DFT results

Q: What does r²SCAN+rVV10 give for C5H9N5S in P2_1/c, no. 14?
A: The ΔH_f is -0.14 eV per atom.